DFT results

PBE+U run on Rb6FeGe2O8 in P-1, triclinic finished: maximum spin magnetic moment on a single atom = 3.720 μB